[r2SCAN+D4] SiHBr3 in Pnma, orthorhombic: magnetization M = 0.00 μB/atom
[r²SCAN] Rb3Ag2F11 in I4/mmm, tetragonal: magnetization M = 0.00 μB/atom
[r2SCAN+U] Ruddlesden-Popper La2CoO4 in I4/mmm, tetragonal: magnetization M = 0.00 μB/atom
[r²SCAN] CrW3N6 in C2/m, monoclinic: magnetization M = 0.00 μB/atom
[GGA-PBE] BaIr4P12 in Im-3, cubic: magnetization M = 0.00 μB/atom
[r²SCAN] Re4OsPd3 in P-6m2, hexagonal: magnetization M = 0.00 μB/atom
[r2SCAN+rVV10] Mg5TeO6(TeO3)2 in R3, rhombohedral: magnetization M = 0.00 μB/atom
[r2SCAN+U] LiMnCl4 in P21212, orthorhombic: magnetization M = 0.67 μB/atom